{"compound": "InGaSSe", "space_group": "#156", "system": "nanosheet, 4L", "method": "PBE+D3(BJ)", "avg. NN distance rNN [Å]": 2.509, "thickness excluding van der Waals radii [Å]": 29.27, "mean interlayer distance [Å]": 8.040}
{"compound": "NiFe", "space_group": "P-6m2", "system": "(11-20) surface, 3.7 Å film", "method": "DFT-PBEsol", "avg. NN distance rNN [Å]": 2.378, "film thickness measured between the outermost atomic centers [Å]": 2.383, "shortest interatomic contact [Å]": 2.338}
{"compound": "Sc2AlN3(001)", "space_group": "#71", "system": "film 9.2 angstroms in thickness", "method": "DFT-PBEsol", "avg. NN distance rNN [Å]": 2.051, "film thickness measured between the outermost atomic centers [Å]": 7.400, "shortest interatomic contact [Å]": 1.961}
{"compound": "GaNbS2Se2", "space_group": "#6", "system": "nanosheet, 2L", "method": "PBE+D3(BJ)", "avg. NN distance rNN [Å]": 2.437, "thickness excluding van der Waals radii [Å]": 9.004, "mean interlayer distance [Å]": 5.876}
{"compound": "ScB2N3(100)", "space_group": "#12", "system": "film 10.9 angstroms in thickness", "method": "DFT-PBE", "avg. NN distance rNN [Å]": 1.584, "film thickness measured between the outermost atomic centers [Å]": 8.972, "shortest interatomic contact [Å]": 1.434}
{"compound": "TiPS3", "space_group": "#148", "system": "nanosheet, 2L", "method": "PBE+D3(BJ)", "avg. NN distance rNN [Å]": 2.148, "thickness excluding van der Waals radii [Å]": 9.301, "mean interlayer distance [Å]": 6.128}
{"compound": "Ba2GeSi", "system": "slab model of the (010) surface, about 8 Å thick, orientation given in the ordered crystal's axes, with antimony in place of the outermost silicon", "method": "DFT-PBEsol", "avg. NN distance rNN [Å]": 2.996, "thickness excluding van der Waals radii [Å]": 5.497, "nearest-neighbour separation between a substitutional atom and the host film [Å]": 2.675}
{"compound": "In(11-20)", "space_group": "#166", "system": "film 9.0 angstroms in thickness", "method": "DFT-PBE", "avg. NN distance rNN [Å]": 3.172, "film thickness measured between the outermost atomic centers [Å]": 6.586, "shortest interatomic contact [Å]": 3.162}
{"compound": "1T-CrTe2", "space_group": "#164", "system": "nanosheet, 3L", "method": "rVV10", "avg. NN distance rNN [Å]": 2.724, "thickness excluding van der Waals radii [Å]": 15.73, "mean interlayer distance [Å]": 6.257}
{"compound": "Ga6Te3SeS2", "system": "sheet", "method": "DFT-PBEsol", "avg. NN distance rNN [Å]": 2.478, "thickness excluding van der Waals radii [Å]": 4.927, "a [Å]": 6.676, "average distance between Se and its 3 nearest neighbours [Å]": 2.529, "average distance between S and its 3 nearest neighbours [Å]": 2.411}
{"compound": "CaGa2(11-20)", "space_group": "#194", "system": "film 9.0 angstroms in thickness", "method": "DFT-PBE", "avg. NN distance rNN [Å]": 2.791, "film thickness measured between the outermost atomic centers [Å]": 7.127, "shortest interatomic contact [Å]": 2.630}
{"compound": "CuSn4(010)", "space_group": "#68", "system": "film 12.1 angstroms in thickness", "method": "DFT-PBE", "avg. NN distance rNN [Å]": 2.770, "film thickness measured between the outermost atomic centers [Å]": 8.853, "shortest interatomic contact [Å]": 2.731}
{"compound": "YCo2B2", "space_group": "I4/mmm", "system": "(101) surface, 10.0 Å film", "method": "DFT-PBE", "avg. NN distance rNN [Å]": 2.134, "film thickness measured between the outermost atomic centers [Å]": 8.661, "shortest interatomic contact [Å]": 1.904}
{"compound": "HfZrCN(110)", "space_group": "#123", "system": "film 9.2 angstroms in thickness", "method": "DFT-PBEsol", "avg. NN distance rNN [Å]": 2.207, "film thickness measured between the outermost atomic centers [Å]": 7.019, "shortest interatomic contact [Å]": 2.104}
{"compound": "Ti2SeS", "space_group": "Imm2", "system": "(100) surface, 6.6 Å film", "method": "DFT-PBEsol", "avg. NN distance rNN [Å]": 2.442, "film thickness measured between the outermost atomic centers [Å]": 5.703, "shortest interatomic contact [Å]": 2.388}
{"compound": "graphite (C)", "space_group": "P63/mmc", "system": "sheet, 2 layers", "method": "rev-vdW-DF2", "avg. NN distance rNN [Å]": 1.423, "thickness excluding van der Waals radii [Å]": 3.349, "mean interlayer distance [Å]": 3.349}
{"compound": "FeNi3S4", "system": "nanosheet", "method": "DFT-PBE", "avg. NN distance rNN [Å]": 2.208, "thickness excluding van der Waals radii [Å]": 2.444, "a [Å]": 5.253, "average distance between Fe and its 4 nearest neighbours [Å]": 2.192, "average distance between Ni and its 4 nearest neighbours [Å]": 2.234}
{"compound": "YScO3(11-20)", "space_group": "#156", "system": "film 5.3 angstroms in thickness", "method": "DFT-PBE", "avg. NN distance rNN [Å]": 2.045, "film thickness measured between the outermost atomic centers [Å]": 4.199, "shortest interatomic contact [Å]": 1.909}
{"compound": "alpha-SnSe", "system": "nanosheet, 1L", "method": "r²SCAN+rVV10", "avg. NN distance rNN [Å]": 2.696, "thickness excluding van der Waals radii [Å]": 2.913, "a [Å]": 4.184, "cell parameter along the b axis [Å]": 4.467}
{"compound": "CuIn2", "space_group": "C2/m", "system": "(010) surface, 3.5 Å film", "method": "DFT-PBE", "avg. NN distance rNN [Å]": 2.616, "film thickness measured between the outermost atomic centers [Å]": 1.790, "shortest interatomic contact [Å]": 2.616}
{"compound": "W2Mo3(100)", "space_group": "#12", "system": "film 19.4 angstroms in thickness", "method": "DFT-PBE", "avg. NN distance rNN [Å]": 2.668, "film thickness measured between the outermost atomic centers [Å]": 17.75, "shortest interatomic contact [Å]": 2.526}
{"compound": "wulfenite (PbMoO4)", "space_group": "I41/a", "system": "(001) surface, 12.3 Å film", "method": "DFT-PBE", "avg. NN distance rNN [Å]": 1.907, "film thickness measured between the outermost atomic centers [Å]": 11.03, "shortest interatomic contact [Å]": 1.745}
{"compound": "NaPd3", "space_group": "I4/mmm", "system": "(100) surface, 7.9 Å film", "method": "DFT-PBEsol", "avg. NN distance rNN [Å]": 2.705, "film thickness measured between the outermost atomic centers [Å]": 7.030, "shortest interatomic contact [Å]": 2.648}
{"compound": "Mn2STe(11-20)", "space_group": "#160", "system": "film 4.2 angstroms in thickness", "method": "DFT-PBE", "avg. NN distance rNN [Å]": 2.437, "film thickness measured between the outermost atomic centers [Å]": 2.952, "shortest interatomic contact [Å]": 2.352}
{"compound": "IrPtSi2(100)", "space_group": "#31", "system": "film 7.1 angstroms in thickness", "method": "DFT-r2SCAN", "avg. NN distance rNN [Å]": 2.337, "film thickness measured between the outermost atomic centers [Å]": 5.221, "shortest interatomic contact [Å]": 2.296}
{"compound": "Ni2InSb(100)", "space_group": "#31", "system": "film 7.7 angstroms in thickness", "method": "DFT-PBEsol", "avg. NN distance rNN [Å]": 2.525, "film thickness measured between the outermost atomic centers [Å]": 6.113, "shortest interatomic contact [Å]": 2.513}
{"compound": "Au2O3(010)", "space_group": "#43", "system": "film 9.6 angstroms in thickness", "method": "DFT-PBEsol", "avg. NN distance rNN [Å]": 1.973, "film thickness measured between the outermost atomic centers [Å]": 8.396, "shortest interatomic contact [Å]": 1.946}
{"compound": "2H-GaCuO2(10-10)", "space_group": "#194", "system": "film 13.1 angstroms in thickness", "method": "DFT-PBE", "avg. NN distance rNN [Å]": 1.895, "film thickness measured between the outermost atomic centers [Å]": 12.17, "shortest interatomic contact [Å]": 1.856}
{"compound": "β-ZrSi(010)", "system": "film 14.8 angstroms in thickness", "method": "DFT-PBEsol", "avg. NN distance rNN [Å]": 2.623, "film thickness measured between the outermost atomic centers [Å]": 12.39, "shortest interatomic contact [Å]": 2.443}
{"compound": "In2GaAlN4", "space_group": "P3m1", "system": "(11-20) surface, 5.1 Å film", "method": "DFT-PBE", "avg. NN distance rNN [Å]": 1.938, "film thickness measured between the outermost atomic centers [Å]": 3.672, "shortest interatomic contact [Å]": 1.813}
{"compound": "ε-Fe(11-20)", "system": "film 7.3 angstroms in thickness", "method": "DFT-PBEsol", "remark": "doubtful", "avg. NN distance rNN [Å]": 2.334, "film thickness measured between the outermost atomic centers [Å]": 5.905, "shortest interatomic contact [Å]": 2.332}
{"compound": "SnSSe", "space_group": "#156", "system": "nanosheet, 3L", "method": "PBE+D3(BJ)", "avg. NN distance rNN [Å]": 2.642, "thickness excluding van der Waals radii [Å]": 14.94, "mean interlayer distance [Å]": 5.931}